Computed values

Task: estimate the HSE06 on r2SCAN geometries result for a Zn atom (bonded to 4 O; 2.75 Å from the defect) at interstitial H (charge -1; as H on metal; nearest metals Ga at 1.6 Å, In at 2.6 Å, Zn at 2.7 Å, In at 3.4 Å and Ga at 3.6 Å) in InGaZnO4 (amorphous, low density, 4.75 g/cm³) (remark: such values missed their lab check; a learned potential made the glass; usually not the lowest form at this charge).
Answer: ⁶⁷Zn NQCC (C_Q) -11.8 MHz